Simulation summary

lithium iridium oxide (Li<sub>4</sub>IrO<sub>5</sub>) (No. 87) by GGA-PBEsol => energy of formation -1.54 eV per atom
chromium diarsenide(100) (No. 36), 9.1 Å film by HSE06 => computed band gap 0.00 eV
Cd<sub>2</sub>OTe(110) (No. 122), 6.1 Å film by GGA-PBEsol => ionization potential 5.25 eV
ordered Ga<sub>0.75</sub>Al<sub>0.25</sub>Se<sub>0.75</sub>S<sub>0.25</sub> (No. 156), Cl-on-Se substitution (site 6 of 6), 1 in 18 by HSE06+D3(BJ) => computed gap between filled and empty levels 0.000 eV, net spin moment of the cell 1 μB, largest spin moment on one atom 0.079 μB
K<sub>5</sub>AuO<sub>2</sub>Te (No. 123), neutral antisite Te on the Au sublattice, 36-atom cell, from the pure elements by MACE-MPA-0+D3(BJ) (machine-learned potential) => defect formation energy -0.89 eV
Sn3SiO8 (P3m1) by MS2 (remark: doubtful: the cell and its end members may not have kept one structure) => energy of mixing from SiO2 and SnO2 in the P63/mmc structure 49.76 meV/atom
MgAl<sub>2</sub>GeO<sub>6</sub> (No. 15), In-on-Mg substitution, 1 in 4 by r²SCAN => net spin moment of the cell 1 μB, largest spin moment on one atom 0.316 μB
SrAuZn2Ga (I4mm), neutral Ga interstitial, 25-atom cell by r²SCAN+SOC => density of states within about 0.4 eV of the Fermi level 0.351 states/eV per atom
intermetallic Ta<sub>2</sub>W<sub>3</sub>Mo<sub>2</sub> (No. 12), neutral antisite Mo on the Ta sublattice, 28-atom cell, from the pure elements by PET-OMat-S (machine-learned potential) => defect formation energy 0.19 eV
silver mercury gallium selenide (AgHg<sub>2</sub>GaSe<sub>4</sub>) (No. 121) by r²SCAN => lattice constant a 6.099 Å, lattice constant c 11.71 Å
Ga<sub>5</sub>AlAs<sub>2</sub>Sb<sub>4</sub> (No. 8), neutral antisite Sb on the As sublattice (next to 2 Al and 2 Ga), 36-atom cell, from the pure elements by vdW-DF2 (remark: doubtful: it includes the strain energy of another functional's geometry) => defect formation energy 0.84 eV
Mo<sub>3</sub>VS<sub>6</sub>Se<sub>2</sub> (No. 187) by r²SCAN => largest spin moment on one atom 1.033 μB
Co<sub>2</sub>TeO<sub>3</sub>Cl<sub>2</sub> (No. 11), sheet, 1 layer by HSE06 => computed band gap 3.28 eV
wurtzite cadmium oxide by HSE06 => computed band gap 1.11 eV [expt.: CdO (Fm-3m): optical gap 2.5 eV]
sodium beryllium phosphide (NaBeP) (No. 129) by WC (remark: doubtful: it includes the strain energy of another functional's geometry) => energy of formation -0.47 eV per atom
hafnium iron platinum antimonide (Hf<sub>2</sub>FePtSb<sub>2</sub>) (No. 122) by mTASK (remark: doubtful) => mean electron mass 2.33 electron masses
intermetallic Ta<sub>2</sub>MnFe(110) (No. 123), 8.6 Å film by GGA-PBEsol => surface energy 2.82 J/m²
Sn3Ge4 (R-3m), Ga substituting for Ge (site 2 of 4), 1 in 24 by GGA-PBEsol (remark: doubtful: it relaxed to a cell whose proportions differ from the given one's by over 8%) => substitution energy 0.12 eV
intermetallic AuAg<sub>4</sub>Zn<sub>4</sub>(110) (No. 139), 18.6 Å film by AM05 (remark: doubtful: it includes the strain energy of another functional's geometry) => surface energy 1.29 J/m²
potassium palladium sulfide (K<sub>2</sub>PdS<sub>2</sub>) (No. 36), (010) face, 11.5 Å film by GGA-PBEsol => electron affinity 2.83 eV
Sr2Ru3O8 (C2/m), neutral Ru vacancy (site 2 of 2), 26-atom cell by r²SCAN+rVV10 (remark: doubtful) => density of states within about 0.4 eV of the Fermi level 0.223 states/eV per atom, spin polarisation near the Fermi level -31.04 %, net spin moment of the cell 7.987 μB, largest spin moment on one atom 1.476 μB
intermetallic RuRh<sub>5</sub>Al<sub>6</sub> (No. 71) by PET-OMat-S (machine-learned potential) => energy of formation -1.05 eV per atom
iron cobalt nitride (FeCo<sub>3</sub>N) (No. 166) by HSE06 => largest spin moment on one atom 3.437 μB
tetragonal HfNbO₄ (P-42₁m, tetragonal), neutral vacancy on the Nb sublattice (V_Nb), 24-site supercell, all Δμ = 0 relative to the elemental phases by WC (remark: doubtful: it includes the strain energy of another functional's geometry) => defect formation energy 4.46 eV